Computed values

compound  system  method  remark  result
near-interface Al-O bond in amorphous Al2O3 on 1L MoS2  2.1 Å into the amorphous Al2O3 from interface 1, total charge 0, reaction: among the atoms of Al-O + HF, a step that breaks Al-O, Al-O, Al-O and O-H and forms Al-O, Al-O and O-H  HISS + transition-state theory with a kT/h prefactor  one path at one site in one model; a more direct path may be much lower; may include a change elsewhere in the stack; not checked against measurements  log10 of the zero-point-corrected forward rate per second (at 125 °C) 7.0; log10 of the zero-point-corrected forward rate per second (at 400 °C) 9.7; log10 of the zero-point-corrected reverse rate per second (at 125 °C) 2.3; log10 of the zero-point-corrected reverse rate per second (at 400 °C) 6.9
the gas-phase protolysis Ti(CH3)2Cp2 + HI → Ti(CH3)2CpI + CpH  -  transition-state theory with Eckart tunneling on ωB97M-V//ωB97X-D3(BJ)  this method missed its lab check on rates  log10 of the rate constant in cm³ molecule⁻¹ s⁻¹ (100 °C, high-pressure limit) -29.7; log10 of the rate constant in cm³ molecule⁻¹ s⁻¹ (200 °C, high-pressure limit) -26.2; log10 of the rate constant in cm³ molecule⁻¹ s⁻¹ (300 °C, high-pressure limit) -24.0; log10 of the rate constant in cm³ molecule⁻¹ s⁻¹ (400 °C, high-pressure limit) -22.4